1. Ga diffusion in bulk hcp Ru: r2SCAN (remark: this method missed its lab check) Ga–V pair migration energy (Ru sites) 2.16 eV